Calculations on Hf2ZrAl (Pmm2) with WC (remark: doubtful: it includes the strain energy of another functional's geometry) yield an enthalpy of mixing ΔH_mix from the P-6m2 end members HfZr and HfAl of -53.24 meV atom⁻¹.